DFT results

DFT-r2SCAN run on YThPt6 (P4/mmm, #123) finished: number of electrons in occupied 5d states per Pt atom = 8.9, centroid of the occupied Pt 5d PDOS (E_F = 0) = -3.09 eV
DFT-r2SCAN run on TiV3Mo3 (P-1) (remark: metallic, and in good metals electrons carry most of the heat) finished: bulk modulus divided by modulus of rigidity = 3.12, longitudinal wave velocity = 5.90 km s⁻¹, v_t = 2.80 km s⁻¹, Debye-averaged speed of sound = 3.15 km s⁻¹, Debye temp. = 382 K, minimum lattice thermal conductivity = 1.1 W m⁻¹ K⁻¹